Calculated properties

According to PBE0, ordered WSe0.5Te1.5 (space group #156) (uniaxial [11-20] strain of +1.2%) has a theoretical direct gap E_g,dir of 1.943 eV.